First-principles data

crystal & space group & method & result \\
\hline
NaSn$_{6}$Ge$_{24}$MoTe$_{32}$ & #1 & r2SCAN+rVV10 & formation energy per atom -0.10 eV atom⁻¹ \\
HfWC$_{2}$(10$\bar{1}$4) surface & #194 & r2SCAN & E$_{surf}$ 3.10 J m-2 \\